{"formula": "CdGe2O5", "sg": "P-1", "xc": "DFT-r2SCAN", "a-axis lattice constant [Å]": 5.347, "length of lattice vector b [Å]": 5.537, "unit-cell parameter c [Å]": 6.925}
{"formula": "Sr4PbSe5", "sg": "I4/m", "case": "(100) surface, 4.9 Å film", "xc": "HISS+SOC", "calculated minimum direct band gap [eV]": 1.124}